| Formula | Space group | System | Theory | Remark | ΔHf [eV/atom] | observed |
|---|---|---|---|---|---|---|
| BiAsSb6Se12 | Pm | - | PBE+D3 | doubtful: it includes the strain energy of another functional's geometry | -0.25 | - |
| Ge5SiC2 | P3m1 | - | PBEsol | - | 0.52 | - |
| alpha-ferrous sulphate | Cmcm | - | revTPSS | doubtful: it includes the strain energy of another functional's geometry | -1.19 | formation enthalpy -928.85 kJ/mol (298 K) |
| W2Mo intermetallic | P-3m1 | - | MACE-MPA-0 (machine-learned potential) | - | 0.00 | - |
| Cu2In2HfSnO8 | Imm2 | - | PBEsol | - | -1.58 | - |
| NaLiTa2O6 (sodium lithium tantalum oxide) | R3 | - | MACE-MPA-0 (machine-learned potential) | - | -2.83 | - |
| vacancy-ordered double perovskite cesium hexachlorostannate(IV) | - | - | PBEsol | doubtful: it includes the strain energy of another functional's geometry | -1.60 | - |
| Sr2MgB2S6 | C2/m | - | PBEsol | - | -1.24 | - |
| PbGeCSi | P3m1 | - | PBEsol | - | 0.62 | - |
| HfCoNiSi2 (hafnium cobalt nickel silicide) | I-4m2 | - | PBE | - | -0.74 | - |
| GeSb2Se2Te2 | R3m | 2D sheet, 1 layer | LDA | doubtful: it includes the strain energy of another functional's geometry | -0.09 | - |
| Ag3AuAs4O12 | C2 | - | PBE | - | -0.78 | - |